- SiGe:Sb (F-43m, N_Sb = 2.2×10²⁰ cm⁻³, 0.926% of Ge sites), ordered alloy, periodic array of neutral dopants, at the undoped r2SCAN lattice, no spin-orbit coupling: DFT (r2SCAN) (remark: not checked against measurements) band velocity relative to the undoped band's (corrected for the array's band folding, at the Fermi surface) 0.97, spectral weight kept by the unfolded band (at the Fermi surface) 98 %, share of the band on Sb (at the Fermi surface) 2.7 %, share of the band on the replaced atom before doping (at the Fermi surface) 0.5 %
- dissociative ionization of gaseous ZrFCl into ZrCl + F⁺ + 2 e⁻ by electron impact: r2SCAN-D4//ωB97X-D3(BJ) (remark: not checked against measurements; a ground state's spin is unsure) thermochemical threshold energy at 0 K 24.28 eV
- transition state of the first step in aqueous-phase Si-N cleavage of the SiCN model compound Si(CH$_{3}$)(NH$_{2}$)$_{2}$-NHSiH$_{3}$ by H2O, 3 further explicit waters, in pure water, associative path; at this point: Si-O forms: ωB97M-V/SMD//B3LYP-D4 Si-N Wiberg bond order (bond to the leaving group) 0.80, intrinsic atomic orbital charge on the central Si 1.65 e, intrinsic atomic orbital charge on the leaving N -1.18 e, Si-O Wiberg bond order (forming bond) 0.17
- gaseous B(CF3)3, name: tris(trifluoromethyl)borane: ωB97M-V without VV10//ωB97X-D3(BJ) (remark: not checked against measurements) mean static electronic polarizability 8.76 Å³
- otherwise H-passivated 4H-SiC(000$\bar{1}$) surface with bilayer-high steps, reaction SiH3CH3(g) → SiH2CH3* + H* (dissociative adsorption; SiH2CH3 goes to the C atom and H to the Si atom) at an atom of a step's edge and the lower terrace's nearest (bare Si and bare C), 2.62 nm² cell: r2SCAN+rVV10 zero-point correction to the adsorption energy before reaction 0.05 eV, zero-point correction to the reaction energy (from the separated reactants to the product) 0.15 eV
- OH-terminated amorphous SiO$_{2}$ (4.1 OH nm⁻²), etch step (*O)SiF3 + HCOOH(g) → *OH + SiF3(OCHO)(g) (HCOOH breaking the last Si-O back bond; once the site has reacted with 2 HF), at the Si that starts bonded to F at 1.56, F at 1.57, F at 1.57 and O at 1.60 Å, whose 1.60 Å bond breaks, 1.45 nm² cell: r2SCAN+rVV10 (remark: one patch of a glass that a learned potential made; one site of one small amorphous model; the saddle covers only a later part of the step; the surface is metastable, as it has a lower form) Si-O distance at the transition state (a bond that the reaction forms) 1.64 Å, O-H distance at the transition state (a bond that the reaction forms) 0.98 Å, O-H distance at the transition state (a bond that the reaction breaks) 1.80 Å, Si-O distance at the transition state (a bond that the reaction breaks) 2.31 Å
- gas-phase dissociation MoOCl(OMe) → MoO(OMe) + Cl: CCSD(T)//ωB97X-D3(BJ) (remark: not checked against measurements; some of this molecule's thresholds have a large triples correction) bond dissociation energy at 0 K 4.27 eV
- clean Si(001)-2×1, reaction C2H2(g) → C2H2* (addition to dangling bonds; one C atom bonds to each site) at neighbouring atoms of two dimers in one row (bare Si and bare Si), 2.36 nm² cell: r2SCAN+rVV10 (remark: a state with two lone dangling bonds may have a lower, spin-polarized form; other bonds change too) zero-point correction to the reaction energy (from the separated reactants to the product) 0.15 eV
- process e⁻ + MgH(NH$_{2}$) → MgH + NH$_{2}$⁻ (dissociative attachment, gas phase): ωB97M-V//ωB97X-D3(BJ) (remark: not checked against measurements) thermochemical threshold energy at 0 K 3.01 eV
- c-BAs, substitutional aluminum on the boron site, neutral, 1e20 defects/cm³: HSE06 (partly with r2SCAN force constants) + T-matrix and Boltzmann transport (remark: the same calculation in r2SCAN missed its lab check) lattice thermal conductivity at 200 K 273 W/(m K), lattice thermal conductivity at 400 K 167 W/(m K), lattice thermal conductivity at 600 K 130 W/(m K)
- aqueous conversion of [Co(C6H5O)(H2O)5]⁺ (octahedral, quartet, ligand bound by 1 phenolic O) to [Co(C6H5O)(H2O)4]⁺ (trigonal bipyramidal, quartet, ligand bound by 1 phenolic O), balanced by liquid water; ligand, in any protonation state: phenolate: LC-ωPBE-D3(BJ)/SMD//B3LYP-D4 with no outer waters (remark: not checked against measurements) standard Gibbs energy change at 25 °C 5.8 kJ/mol
- fcc Ir(111)/Ir(111) interface with 12.1 × 10¹⁴ S atoms/cm² between the two sides, listed from the bottom up, close-packed rows parallel, the two leads aligned: PBEsol + Landauer transport (remark: the same calculation in r2SCAN missed its lab check on sharp joins of pure metals; an idealized interface) specific resistance 0.832 fΩ m², mean electron reflection probability 61.2 %, Landauer conductance per area 0.7354 ×10¹⁵ S/m²
- amorphous In-Zn oxide (In:Zn = 1:1), O vacancy holding one H (charge +1): DFT (r2SCAN) (remark: not checked against measurements; a learned potential made the glass; without the cell's charged background, about 0.2 eV higher per unit of positive charge; with the core hole its sign may differ; some sites include a lasting rearrangement of the glass) initial-state O 1s binding-energy shift (averaged over the O within 4 Å of the defect, relative to the same atoms without it, mean over 12 sites) 0.09 eV, initial-state O 1s binding-energy shift (averaged over the O within 4 Å of the defect, relative to the same atoms without it, lowest of 12 sites) -0.04 eV, initial-state O 1s binding-energy shift (averaged over the O within 4 Å of the defect, relative to the same atoms without it, highest of 12 sites) 0.19 eV
- bare (010) surface of NiSi (space group Pnma, b < a and b < c), surface Si atom (bonded to 4 Ni and Si, and to Si of the adsorbate; 0.1 Å above the adsorbate-free surface's top heavy atom) beside intact adsorbed SiH2Cl2, coverage 0.89 per nm²: RPBE ΔSCF on r2SCAN+rVV10 geometries (remark: its lab check passed, but had no case like this; the thin slab distorts; the surface is metastable, as it has a lower form; at best metastable, as a reacted form is lower) core-level Si 2p3/2 binding energy (from the Fermi level, calibrated to one measured line) 99.28 eV, core-level Si 2p3/2 binding-energy shift (relative to the substrate's own line) -0.40 eV
- HfAg in No. 129, r2SCAN structure: HSE06 + Boltzmann transport with a constant relaxation time (remark: the same calculation in r2SCAN missed its lab check on Hall coefficients for a constant mean free path; a component's sign depends on the scattering that is assumed) ordinary weak-field Hall coefficient at 295 K (negative if electron-like) (field along a) -1.08 ×10⁻¹⁰ m³/C, ordinary weak-field Hall coefficient at 295 K (negative if electron-like) (field along c) 1.57 ×10⁻¹⁰ m³/C, ordinary weak-field Hall coefficient at 295 K (negative if electron-like) (averaged over directions) -0.197 ×10⁻¹⁰ m³/C
- clean (100)-oriented TiN surface, reaction pyrrole → C4H4N* + H* (by C-H scission, on the surface's metal atoms), 1.16 nm² cell: rev-vdW-DF2//r2SCAN+rVV10 (remark: r2SCAN+rVV10 missed its lab check on barriers) activation barrier (from the adsorbed state) 1.74 eV, transition-state energy (relative to the separated reactants) 1.07 eV
- perovskite SrTiO$_{3}$ with 4 Sr replaced by Ba in a supercell of 8 formula units, one quasi-random cell, (001) film clamped to the lattice of SrMoO3, space group Cc, pseudocubic axes a ≤ b, single domain at 0 K and fixed strain: DFT-LDA (remark: the same calculation in r2SCAN+rVV10 missed its lab check; a very soft mode makes the permittivity uncertain normal to the film; functionals disagree over twofold along one direction; for one orientation of the dopants; the cell is polar, so this may be a frozen ferroelectric's response; omits the quantum motion that keeps real SrTiO3 non-polar) mean static permittivity 274, static permittivity normal to the film 580, static permittivity along a 119, static permittivity along b 119, static permittivity along c 580
- gas-phase dissociative ionization e⁻ + GaMe2(OH) → GaMe2⁺ + OH + 2 e⁻: B2GP-PLYP-D3(BJ)//ωB97X-D3(BJ) (remark: not checked against measurements) thermochemical threshold energy at 0 K 10.56 eV
- a free-standing (011) film of 7 cation layers cut from antipolar orthorhombic (Pbca) HfO2, indexed on a 10.0 × 5.2 × 5.0 Å cell, bare: r2SCAN+rVV10 (remark: the same calculation in HSE06 missed its lab check; the k-mesh can miss a band edge) ionisation energy (from the bulk band edge, mean of both faces) 7.04 eV
- the reaction Al(CH3)3* → Al(CH3)2* + CH3* on Ru(0001) precovered with 13.8 Al per nm², 1.02 nm² cell: harmonic transition-state theory on r2SCAN+rVV10//rev-vdW-DF2 (remark: the same calculation in rev-vdW-DF2 missed its lab check on clean surfaces' barriers; an adsorbed state may be short-lived; the surface itself rearranges; may be too fast, as any rise to the separated fragments isn't counted) log10 of the forward rate constant in s⁻¹ (200 °C) 13.0, log10 of the forward rate constant in s⁻¹ (300 °C) 13.1, log10 of the forward rate constant in s⁻¹ (400 °C) 13.1
- anatase phase of TiO$_{2}$, (001) film at +2% biaxial strain, space group I41/amd, the ideal anatase cell's axes a ≤ b: PBEsol on r2SCAN+rVV10 geometries (remark: this method missed its lab check) optical permittivity along a 6.90, optical permittivity along b 6.90, optical permittivity along c 6.43
- gas-phase electron-impact reaction e + P(SiH$_{3}$)$_{3}$ → P(SiH$_{3}$)$_{2}$⁺ + SiH$_{3}$ + 2e with rearrangement of the cation: r2SCAN-D4//ωB97X-D3(BJ) (remark: not checked against measurements) thermochemical threshold energy at 0 K 10.41 eV
- HfZrO4 in Pc, C on O's site next to a vacancy of O, polar orthorhombic phase, Hf and Zr in alternate (001) planes, charge -2, on the O site with 2 Hf at 2.13 to 2.25 Å and 2 Zr at 2.13 to 2.26 Å and the O site with 2 Hf at 2.12 to 2.24 Å and 2 Zr at 2.15 to 2.26 Å, atom: Zr with 1 C at 2.10 Å and 5 O at 2.12 to 2.27 Å, 2.1 Å from the defect: HSE06 ΔSCF on r2SCAN geometries (remark: such values missed their lab check, which had only other elements) core-level Zr 3d binding-energy shift (relative to the perfect crystal) -2.35 eV
- Si–N bond cleavage in the silicon nitride cluster model SiF$_{3}$-N(SiH$_{3}$)$_{2}$ by HF with acetic acid in aqueous solution, 3 further explicit waters, etchant at 1 mol/L, its parts already together, an alternative to the lowest path found, associative path: r2SCAN-D4/SMD//B3LYP-D4 (remark: this method missed its lab check; ωB97M-V's Si-N barriers are far below those from measured etch rates) Gibbs energy barrier at 25 °C (largest rise from the reactants or any minimum reached first) 34.4 kJ/mol
- the aqueous equilibrium [WO3(OH)]⁻ + C2H5NO2 ⇌ [WO2(C2H4NO2)(OH)2]⁻, ligand, in any protonation state: glycinate: r2SCAN-D4/SMD//B3LYP-D4 with no outer waters (remark: not checked against measurements, and ωB97M-V/SMD's mean absolute error on binding constants is 8.1 log units) log10 of the equilibrium constant at 25 °C 2.5
- the reaction CH3CH(CH3)CH3* → CH3CH(CH2)CH3* + H* on Al/Ni-terminated NiAl(110): rev-vdW-DF2 (remark: this method missed its lab check) activation barrier from the adsorbed reactant 1.39 eV, energy of the transition state relative to the gas-phase reactant 1.02 eV
- Ge(100)-(2×1), with one H on each dimer atom, etch step (*Ge)2(*GeH)GeH + HF(g) + HF(g) → (*Ge)2(*GeH)GeF + HF(g) + H2(g) (HF replacing H, with a second HF as the proton's relay), 1.28 nm² cell: RPBE//r2SCAN+rVV10 (remark: not checked against measurements) co-adsorption energy of both molecules before reaction (negative if bound) -0.07 eV, reaction energy (from the separated reactants to the separated products) -0.33 eV, reaction energy (from the separated reactants to the adsorbed products, before desorption) -0.51 eV, desorption energy of both gaseous products 0.18 eV
- atomic O adsorbed on hydroxylated tetragonal SrTiO3(001), SrO-ended, with 3.3 OH that bridge two Sr and 3.3 lattice OH per nm², coverage 0.83 per nm²: r2SCAN+rVV10 (remark: the real surface's reconstruction is left out; the surface is metastable, as it has a lower form; a bond of the surface opens) shortest bond from adsorbate O to surface Sr 2.45 Å, shortest bond from adsorbate O to surface O 1.48 Å
- diffusion of the Ni self-interstitial along the Σ5 (310)[001] symmetric tilt grain boundary in fluorite NiSi2: DFT (r2SCAN) (remark: not checked against measurements; the defect's lowest form includes an antisite, and might come apart) segregation energy from the same defect in bulk NiSi2 (negative if bound) -1.74 eV
- oxidative addition RuCl4(g) + NH3(g) → RuH(NH2)Cl4(g): ωB97X-D3(BJ) (remark: spin-contaminated; a species has a lower, rearranged form; a species is a high-lying triplet, not what would really form) N-H distance (broken bond, in the product) 3.43 Å, N-H Mayer bond order (broken bond, in the product) 0.04, Ru-N distance (new bond in the product) 2.03 Å, Ru-N Mayer bond order (new bond in the product) 0.79, Ru-H distance (new bond in the product) 1.56 Å, Ru-H Mayer bond order (new bond in the product) 0.84
- a-SiCN:H with 39 at.% H (modeled as Si$_{36}$N$_{22}$C$_{28}$H$_{54}$), reaction Si-CH3 + HBr → Si-Br + CH4 of one molecule with one Si-CH3 bond, at one 1.87 Å bond picked as typical, with the attacked Si bonded to 1 H and 3 C, and the leaving C to 3 H and 1 Si at angles of 105°, 113° and 114° to the bond: transition-state theory on r2SCAN+rVV10 (remark: not checked against measurements; the glass is a bond-switching model; a higher saddle may lie on the way; no tunnelling or back reaction) log10 of the prefactor in s⁻¹ (including the zero-point term, 900 °C) 12.3
- Hf$_{0.5}$Zr$_{0.5}$O$_{2}$:Ti (Pca2₁, Ti on 6.25% of cation sites), (111) film at +3% biaxial strain, one quasi-random Hf15Zr15Ti2O64 cell, single domain, axis 1 the long one and 3 along the polarization as counted from fluorite: DFT-LDA (remark: not checked against measurements; linear only in small strains) elastic constant C44 74 GPa, elastic constant C55 10 GPa, elastic constant C66 91 GPa